First-principles data

r²SCAN+U predicts that Mg2Cr3VO8 in R-3m has a bulk modulus B of 185 GPa.

r²SCAN+U predicts that trigonal Ni₃PdPt₂O₉ (nickel palladium platinum oxide) in #158 has a bulk modulus B of 217 GPa.

r²SCAN+rVV10 gives rhombohedral Ag-Ga-Al compound AgGaAl₂ in #166 a bulk modulus B of 91 GPa.

r2SCAN meta-GGA gives orthorhombic BaB₂C₁₆ in #65 a bulk modulus B of 108 GPa.

r2SCAN meta-GGA gives Mg2IrAg in P63/mmc a bulk modulus B of 80 GPa.

r2SCAN meta-GGA gives orthorhombic magnesium germanium arsenide (MgGeAs₂) in #33 a bulk modulus B of 59 GPa.

r2SCAN meta-GGA predicts that trigonal ordered Ba₀.₇₅Sr₀.₂₅Si₂ in #164 has a bulk modulus B of 56 GPa.

r2SCAN meta-GGA gives trigonal Pd-In-Ga compound Pd₂In₂Ga in #164 a bulk modulus B of 113 GPa.

r2SCAN meta-GGA gives Al2(CN2)3 in R-3c a bulk modulus B of 113 GPa.

r2SCAN meta-GGA gives ZnAs2 in P21/c a bulk modulus B of 63 GPa. Experiment gives it a bulk modulus of 56 GPa.

r2SCAN meta-GGA gives tetragonal FeMn₄Ge₃N₈ in #81 a bulk modulus B of 167 GPa.

r²SCAN+rVV10 predicts that triclinic Bi₂SbAsO₈ in #2 has a bulk modulus B of 130 GPa.

r2SCAN meta-GGA predicts that hexagonal KZr₅N₆ (potassium zirconium nitride) in #187 has a bulk modulus B of 180 GPa.

r2SCAN meta-GGA predicts that rhombohedral Cs₄Sr₄As₃O₁₂B in #146 has a bulk modulus B of 35 GPa.

DFT (PBEsol) predicts that hexagonal Sc₃NbAs₄ (scandium niobium arsenide) in #194 has a bulk modulus B of 109 GPa.

r2SCAN meta-GGA predicts that rhombohedral YBi₂AlO₆ (yttrium bismuth aluminum oxide) in #146 has a bulk modulus B of 90 GPa.

r2SCAN meta-GGA predicts that kyawthuite (bismuth antimonate) has a bulk modulus B of 99 GPa.

r²SCAN+U predicts that rhombohedral Cu₃FeTa₃O₁₂ (copper iron tantalum oxide) in #148 has a bulk modulus B of 226 GPa.

r²SCAN+rVV10 gives orthorhombic Sr₁₁GaSb₉ (strontium gallium antimonide) in #45 a bulk modulus B of 35 GPa.

r2SCAN meta-GGA predicts that trigonal Li₂Ca₆Sc₄O₁₁ (lithium calcium scandium oxide) in #164 has a bulk modulus B of 114 GPa.

r2SCAN meta-GGA gives monoclinic Sc₄N₃ (scandium nitride) in #12 a bulk modulus B of 155 GPa.

r²SCAN+rVV10 gives rhombohedral AgAsS₂ in #148 a bulk modulus B of 38 GPa.

r2SCAN meta-GGA predicts that orthorhombic Cs-Au compound Cs₂Au in #60 has a bulk modulus B of 6 GPa.

r2SCAN meta-GGA predicts that cubic Sn₃MgSb₃As in #221 has a bulk modulus B of 58 GPa.

r2SCAN meta-GGA gives K2AgAlSbAs in C2/m a bulk modulus B of 27 GPa.

r²SCAN+rVV10 gives trigonal arsenic(III) sulfide (As₂S₃) in #144 a bulk modulus B of 15 GPa. Measurements on As2S3 (amorphous) find a bulk modulus of 13 GPa.

r2SCAN meta-GGA predicts that Mn5Si3-type Y₅Si₃ has a bulk modulus B of 75 GPa.

r2SCAN meta-GGA predicts that tetragonal Nb₅Te₄ (niobium telluride) in #87 has a bulk modulus B of 82 GPa.

r²SCAN+rVV10 gives rhombohedral Sr₂AuTe (strontium gold telluride) in #166 a bulk modulus B of 36 GPa.

r2SCAN meta-GGA gives orthorhombic Ti-W-Tc compound TiW₂Tc in #51 a bulk modulus B of 260 GPa.

r²SCAN+rVV10 gives trigonal In₂Te (indium telluride) in #164 a bulk modulus B of 32 GPa.

r²SCAN+U gives Cu3Ga2AlO6 in P63/mcm a bulk modulus B of 176 GPa.